Calculated properties

GeCSi8 (P1) | SevenNet-l3i5 (machine-learned potential) | volume: 19 Å3/atom
Zr2TiN3 (I4/mmm) | DFT-PBE | volume: 11 Å3/atom
WSSe (Imm2) | PBE+D3(BJ) | volume: 19 Å3/atom
Hg4Zn2Se3Te3 (Pm) | PET-OMAD-S (machine-learned potential) | volume: 29 Å3/atom